In2Ga2PAs3 (Cm) was studied in PBE+D3 (remark: doubtful: it includes the strain energy of another functional's geometry), where its E_form equals -0.27 eV/atom.
MoWSe6 (P4mm) was studied in DFT-PBE, where its E_form equals 0.11 eV/atom.
BeCd3O4 (I-42m) was studied in WC, where its E_form equals -1.44 eV/atom.
Within DFT-r2SCAN, BaSrSbCl (P4/mmm) is found to have an E_form of -1.86 eV/atom.
Nb3W3Al2 (Pmm2) was studied in rSCAN (remark: doubtful: it includes the strain energy of another functional's geometry), where its E_form equals -0.14 eV/atom.
Ti4In2CN (P-3m1) was studied in MACE-MPA-0 (machine-learned potential), where its E_form equals -0.91 eV/atom.
Within PBE+D3(BJ), AuBiF4 (Cmmm) is found to have an E_form of -1.53 eV/atom.
ScAlGa2N4 (R3m) was studied in MACE-MPA-0 (machine-learned potential), where its E_form equals -0.78 eV/atom.